Simulation summary

HSE06 on r²SCAN geometries predicts that an O atom (bonded to 1 In, 1 Ga and 1 Zn; 2.71 Å from the defect) at an O vacancy holding one H (charge +1; as H on metal; the missing O was bonded to 1 Ga and 2 Zn; nearest metals Ga at 1.7 Å, Zn at 2.2 Å, Zn at 2.3 Å, Ga at 3.2 Å and Ga at 3.4 Å) in amorphous form of InGaZnO₄ (remark: such values missed their lab check; a learned potential made the glass) has a quadrupole coupling C_Q of ¹⁷O of 2.43 MHz.
r²SCAN+rVV10 gives CF₃COOH/a-SiO₂ (4.1 F nm⁻²) (coverage 0.69 × 10¹⁴ cm⁻², molecular state) (remark: one small patch, and a learned potential made the glass; the surface is metastable, as it has a lower form) a deformation energy of the surface of 0.04 eV, a deformation energy of the adsorbate of 0.04 eV, an interaction energy of the deformed adsorbate and surface of -0.71 eV and a nonlocal dispersion term of the adsorption energy of -0.37 eV.